| Formula | System | Functional | Remark | Result |
|---|---|---|---|---|
| substitutional Zn on one Al site 5.3 Å below the Al-terminated Al3Ta(110) surface | - | rev-vdW-DF2 | - | perpendicular height of zinc measured from the outermost atoms of the clean surface -5.36 Å; shift of Zn from its lattice site 0.02 Å; shortest Zn–Al distance 2.67 Å; shortest Zn–Ta distance 2.88 Å; q_Bader(Zn) -0.63 e; Δr_max (host atoms) 0.06 Å |
| Zn in place of one Al atom 2.1 Å below the Al/Ni-terminated NiAl(110) surface | - | rev-vdW-DF2 | - | perpendicular height of zinc measured from the outermost atoms of the clean surface -2.16 Å; shift of Zn from its lattice site 0.03 Å; shortest Zn–Ni distance 2.44 Å; shortest Zn–Al distance 2.84 Å; q_Bader(Zn) 0.13 e; Δr_max (host atoms) 0.04 Å |
| Zn in place of one Ti atom 1.0 Å below the Si-terminated C54-TiSi2(111) surface | axes a < b < c | rev-vdW-DF2 | the clean surface is partly reconstructed | perpendicular height of zinc measured from the outermost atoms of the clean surface -0.83 Å; shift of Zn from its lattice site 0.32 Å; shortest Zn–Si distance 2.49 Å; shortest Zn–Ti distance 2.98 Å; q_Bader(Zn) 0.14 e; Δr_max (host atoms) 0.41 Å |
| Ni(111) (FM state) with Zn on one Ni site 2.0 Å deep | - | rev-vdW-DF2 | - | perpendicular height of zinc measured from the outermost atoms of the clean surface -1.98 Å; shift of Zn from its lattice site 0.02 Å; shortest Zn–Ni distance 2.48 Å; q_Bader(Zn) 0.31 e; change in the slab's magnetic moment -1.8 μB; Δr_max (host atoms) 0.05 Å |
| stepped Mo(321) with one Mo atom at a depth of 4.0 Å replaced by Zn | - | rev-vdW-DF2 | - | perpendicular height of zinc measured from the outermost atoms of the clean surface -4.03 Å; shift of Zn from its lattice site 0.03 Å; shortest Zn–Mo distance 2.74 Å; q_Bader(Zn) -0.13 e; Δr_max (host atoms) 0.07 Å |
| Zn in place of one Si atom in the top plane of the Si-terminated PtSi(011) surface | axes b < a < c | rev-vdW-DF2 | - | perpendicular height of zinc measured from the outermost atoms of the clean surface -0.02 Å; shift of Zn from its lattice site 0.03 Å; shortest Zn–Pt distance 2.53 Å; shortest Zn–Si distance 2.69 Å; q_Bader(Zn) 0.45 e; Δr_max (host atoms) 0.09 Å |
| Zn in place of one Si atom 4.5 Å below the Si-terminated hexagonal MoSi2(10-11) surface | - | rev-vdW-DF2 | - | perpendicular height of zinc measured from the outermost atoms of the clean surface -4.55 Å; shift of Zn from its lattice site 0.03 Å; shortest Zn–Si distance 2.53 Å; shortest Zn–Mo distance 2.62 Å; q_Bader(Zn) 0.02 e; Δr_max (host atoms) 0.09 Å |
| stepped Ru(10-15) with one Ru atom at a depth of 3.9 Å replaced by Zn | - | rev-vdW-DF2 | - | perpendicular height of zinc measured from the outermost atoms of the clean surface -3.86 Å; shift of Zn from its lattice site 0.02 Å; shortest Zn–Ru distance 2.66 Å; q_Bader(Zn) 0.29 e; Δr_max (host atoms) 0.06 Å |